Q: What does HSE06 give for the (10-10) surface of Sc2S3 in R-3c (5.5 Å film)?
A: The calculated energy band gap is 2.9 eV.
In the lab, bulk Sc2S3 (Fddd) shows a band gap of 2.8 eV.